With RPBE, we obtain for Cr at the Mo(110)/Si-terminated 3C-SiC(111) coincidence interface (one solute atom per 0.84 nm², with SiC strained 2.3% and 0.2% to fit a 6:5 surface-cell match at 19.5° rotation) (remark: the same calculation in r2SCAN missed its lab check; an idealized interface, with no sites tried inside the SiC) a solute-induced change in the work of separation per solute atom in the Rice-Wang model, solute on the Mo side after fracture (negative = embrittling) of -0.09 eV.

With HSE06 (partly with r2SCAN force constants) + T-matrix, we obtain for a Mg interstitial in ZnInGaO4 (space group R3m, No. 160) (ordered model, q = +2) (remark: not checked against measurements; the defect's scattering is probably a little low; a charged defect's resonance can depend on the cell's size; the real, disordered material conducts heat much less well) a lowest frequency of resonant phonon scattering, identified from phase shifts, sharp or broad of 2.6 THz.

With binary-encounter-Bethe (BEB) theory on G0W0 levels//ωB97X-D3(BJ), we obtain for gaseous GaOF (name: fluorooxogallium) (remark: not checked against measurements) an electron-impact total ionization cross section (TICS) at 12 eV of 0.147 Å², an electron-impact total ionization cross section (TICS) at 15 eV of 0.684 Å², an electron-impact total ionization cross section (TICS) at 20 eV of 1.74 Å², an electron-impact total ionization cross section (TICS) at 30 eV of 3.35 Å², an electron-impact total ionization cross section (TICS) at 50 eV of 5.04 Å² and an electron-impact total ionization cross section (TICS) at 70 eV of 5.68 Å².

Calculations on the 12 non-hydroxyl O atoms (those within 4 Å of the defect) at interstitial H (charge -1; as a hydroxyl; nearest metals Zn at 2.3 Å, Zn at 2.4 Å, Ga at 2.6 Å, In at 2.6 Å and In at 3.0 Å) in amorphous In-Ga-Zn oxide (In:Ga:Zn = 1:3:2) with r2SCAN (remark: not checked against measurements; a learned potential made the glass; metals trap two of the electrons, and in HSE06 such forms are almost never as stable as charge +1; without the cell's charged background, about 0.2 eV higher per unit of positive charge) yield an initial-state ⟨EB(defect) − EB(no defect)⟩ for the O 1s level of the same atoms of -0.02 eV.

Calculations on the N-Se pair (N_Si–Se_Si) in c-Si (charge 0, spin 1/2, about C3v symmetry, nucleus: Si with 4 Si at 2.36 Å, 5.88 Å from the atom with the most spin, mean of 6 alike) with HSE06 (remark: the cell is far too small for this state; sensitive to the k-mesh; the isotropic part lacks core polarization) yield a ²⁹Si principal hyperfine coupling constant (smallest in magnitude) of -15.2 MHz, a ²⁹Si principal hyperfine coupling constant (intermediate in magnitude) of -15.4 MHz and a largest-magnitude principal value of the ²⁹Si hyperfine tensor of -16.5 MHz.

With r2SCAN, we obtain for an extra Mo atom in amorphous Ta3N5 (charge +5, mean over cells' lowest sites) (remark: a learned potential made the glass) a QTAIM charge of Mo of 2.19 e and a total magnetisation of 1 Bohr magnetons.

With r2SCAN+rVV10//rev-vdW-DF2, we obtain for NH3 coadsorbed with EtCp on Rh(211) (EtCp preadsorbed at 1.7 nm⁻²) (A = 1.78 nm²) (remark: the same calculation in rev-vdW-DF2 missed its lab check on clean surfaces; the slab's lower magnetic state isn't used; the clean surface's cell may differ in width) a change in adsorption energy relative to the clean surface (positive = weaker binding) of 0.23 eV.

With HSE06 on r2SCAN geometries, we obtain for an O atom (bonded to 4 In; 3.64 Å from the defect) at interstitial H (charge -1; as a hydroxyl; nearest metals In at 2.6 Å, In at 2.6 Å, Ga at 2.8 Å, Ga at 2.9 Å and In at 2.9 Å) in amorphous indium gallium oxide with an atomic In:Ga ratio of 2:1 (remark: such values missed their lab check; a learned potential made the glass; it may ionize in a larger cell; metals trap two of the electrons, and in HSE06 such forms are almost never as stable as charge +1; includes a lasting rearrangement of the glass) a ¹⁷O quadrupole coupling constant (C_Q) of -1.69 MHz.

With PBEsol, we obtain for polar orthorhombic (Pca21) HfO2 with V on 12.5% of the cation sites and N on 6.25% of the anion sites (mechanically free, single Hf28V4O60N4 SQS, monodomain, long axis as 1, polarization as 3, sign of P taken from the fluorite reference) (remark: not checked against measurements) a piezoelectric coefficient e33 of -1.88 C/m², a piezoelectric coefficient e31 of -2.68 C/m², a piezoelectric coefficient e32 of -1.50 C/m², a piezoelectric coefficient e15 of -0.47 C/m² and a piezoelectric coefficient e24 of 0.58 C/m².

With r2SCAN, we obtain for the 19 non-hydroxyl O atoms (those within 4 Å of the defect) at an O vacancy holding two H (charge +2; as one H on metal and a hydroxyl; the missing O was bonded to 1 In and 3 Zn; nearest metals Zn at 1.7 Å, In at 1.9 Å, Zn at 2.2 Å, Zn at 2.7 Å and In at 3.3 Å) in amorphous In-Zn oxide (In:Zn = 1:2) (remark: not checked against measurements; a learned potential made the glass; without the cell's charged background, about 0.2 eV higher per unit of positive charge) an initial-state ⟨EB(defect) − EB(no defect)⟩ for the O 1s level of the same atoms of 0.15 eV.

With HSE06 on r2SCAN geometries, we obtain for a Ga atom (bonded to 4 O; 2.98 Å from the defect) at an O vacancy with one H 4.3 Å away (charge -1; as H on metal; the missing O was bonded to 1 In and 2 Ga; the metals nearest to the vacant site are Ga at 1.6 Å, Ga at 1.7 Å, In at 1.8 Å, Ga at 2.7 Å and Ga at 4.2 Å) in amorphous In-Ga oxide (In:Ga = 1:1) (remark: such values missed their lab check; a learned potential made the glass; metals trap two of the electrons, and in HSE06 such forms are almost never as stable as charge +1) a C_Q(⁷¹Ga) of -12.3 MHz.

Calculations on an F atom (in F5Mo; bonded to Mo; F-Mo 1.82 Å; one of 3 alike) of reacted MoF6 (split into F5Mo (on O and Sn) and F (on Sn)) on clean (110) face of SnO2 in the rutile structure (coverage 0.78 × 10¹⁴ cm⁻²) with r2SCAN+rVV10 (remark: other products may be lower) yield a height h above the top non-H atom of the adsorbate-free slab of 1.6 Å.

Calculations on a surface O atom (bonded to 2 Zr, and to Hf of the adsorbate; 0.3 Å below the adsorbate-free surface's top heavy atom) beside the adsorbed product of the step O-Hf(C5H5)(NMe2)2* + H2O → O-Hf(C5H5)(NMe2)(OH)* + HNMe2 (earlier: HfCp(NMe2)3 binds at O-H and loses NMe2 as HNMe2) on hydroxylated (001) face of monoclinic-phase ZrO2 bearing 7.5 bridging OH groups per square nanometer (coverage 0.93 × 10¹⁴ cm⁻²) with HSE06 ΔSCF on r2SCAN+rVV10 geometries (remark: its lab check passed, but had no case like this; the product may have lower forms) yield an O 1s core-level binding energy (CLBE, from the surface's pre-adsorption vacuum level, aligned to one measured peak) of 535.02 eV and an O 1s relative binding energy (substrate line set to zero) of -0.02 eV.

With r2SCAN-D4//ωB97X-D3(BJ), we obtain for the protonolysis reaction SiH(CH3)3(g) + H2(g) → SiH2(CH3)2(g) + CH4(g) (remark: the same calculation in ωB97M-V missed its lab check on activation energies) an enthalpic barrier at 298 K from infinitely separated reactants along the singlet reaction path of 276.7 kJ/mol.

With HSE06 + a hydrogenic model with r2SCAN's band mass, we obtain for Sn on Al's site in GaAl3P4 (space group P-43m) (an ordered alloy) (remark: this method missed its lab check) a (+/0) CTL above the VBM of 2.16 eV and a (+/0) CTL below the CBM of 0.15 eV.

Calculations on a shorted capacitor of polar (Pca21) ZrO2 (001) between N-ended MoN(0001) electrodes (8 cation planes thick, NiAs-type MoN strained to fit the film, abrupt single-domain model, polarization counted from cubic fluorite) with LDA on r2SCAN+rVV10 geometries (remark: the same calculation in HSE06 missed its lab check; the electrode is strained by up to 7.6%; an electrode reconstructed) yield a hole barrier Φh at the interface with positive bound polarization charge of 0.89 eV.

With r2SCAN+rVV10, we obtain for an isolated Si atom on Ru(0001) precovered with 1 ML of fcc-site H (remark: this method missed its lab check on barriers) a lowest-barrier direction's hop activation energy of 0.802 eV.

Calculations on the gas-phase reaction [AlMe2(OAc)]2 → 2 AlMe2(OAc) with a collision-limit estimate on PBE0-D3(BJ) (remark: not checked against measurements) yield a log10 of an upper bound on the high-pressure rate constant in s⁻¹ at 200 °C of 5.1, a log10 of an upper bound on the high-pressure rate constant in s⁻¹ at 300 °C of 7.4 and a log10 of an upper bound on the high-pressure rate constant in s⁻¹ at 400 °C of 9.1.

Calculations on cation-codoped polar orthorhombic ZrO2 containing La (6.25% of cation sites) and Ta (6.25% of cation sites) (ε = 0% (biaxial), (001) film, Zr28La2Ta2O64 SQS supercell, uniform P reversal along the tetragonal-mediated path) with PBEsol (remark: the same calculation in r2SCAN+rVV10 missed its lab check; real films switch at far lower fields) yield an intrinsic Ec from the steepest slope of the path (forward) of 8.9 MV/cm and a theoretical intrinsic coercivity from the steepest slope of the polarization-reversal path, backward of 7.3 MV/cm.

Calculations on the reaction CCF* → CF* + C* on Ir(100) with optB88-vdW//rev-vdW-DF2 (remark: not checked against measurements) yield a reaction energy relative to isolated adsorbed species, without coadsorbate interactions of -0.71 eV.

With RPBE//r2SCAN+rVV10, we obtain for the reaction O-Ti(OEt)3* + H2O → O-Ti(OH)(OEt)2* + EtOH (co-reactant's ligand exchange; following O-H* + Ti(OEt)4 → O-Ti(OEt)3* + EtOH; the grafted Ti is bonded to one O and one OH of the surface) on hydroxylated anatase TiO2(001) with 4.7 terminal OH/nm² (surface supercell of 1.28 nm²) (remark: not checked against measurements) a reactant adsorption energy (negative if bound) of 0.22 eV, a reaction energy after desorption of the gaseous product, relative to the separated reactants of -0.01 eV, a reaction energy from separated reactants to adsorbed products, before desorption of -0.26 eV and a ΔE_des of the gaseous product of 0.24 eV.

With r2SCAN, we obtain for a vacancy of O next to a vacancy of O in HfZrO4 (space group Pc) (on the O site with 2 Hf + 1 Zr neighbours at a mean 2.11 Å and the O site with 2 Hf + 2 Zr neighbours at a mean 2.19 Å, net spin 1 μB at charge -1 and 0 μB at charge -2, in a metastable form at charge -1) (remark: one charge is never the lowest (negative U); such values missed their lab check) a Franck–Condon relaxation energy in charge state -1 after a vertical transition from charge state -2 of 0.69 eV, a Huang–Rhys factor for lattice relaxation after the charge-state change -2 → -1, evaluated in charge state -1 of 25, an effective vibrational quantum ħΩ at charge -1 along the generalized coordinate Q between charge states -1 and -2 of 19 meV, a Franck–Condon relaxation energy in charge state -2 after a vertical transition from charge state -1 of 0.64 eV, a Huang–Rhys factor for lattice relaxation after the charge-state change -1 → -2, evaluated in charge state -2 of 23 and an effective vibrational quantum ħΩ at charge -2 along the generalized coordinate Q between charge states -1 and -2 of 18 meV.

Calculations on the etch step *InCl2 + Cl2(g) → *InCl2-Cl + Cl (on 1 As) (Cl2 splitting its Cl-Cl bond; once the site has reacted with 2 Cl2) on bare InAs(110) (1.57 nm² cell) with r2SCAN+rVV10 (remark: other bonds change too; the product isn't quite the equation's) yield a ΔE_ZPE for the reaction, from isolated reactants to product of 0.03 eV.

With PBEsol on HSE06 geometries, we obtain for the As-Cl pair (As_Si–Cl_C) in 4H-SiC (4H polytype, charge -1, spin 1/2, on the hexagonal site of C and the hexagonal site of Si, about C1 symmetry, nucleus: Cl with 2 Si at 2.12 to 2.40 Å, part of the defect, 2.4 Å from the atom with the most spin) (remark: the isotropic part lacks core polarization; in a test radical the isotropic part was over 25% off the all-electron value) a ³⁵Cl isotropic HFCC of 11.1 MHz and a ³⁵Cl dipolar hyperfine constant T (A∥ = a_iso + 2T) of 2.58 MHz.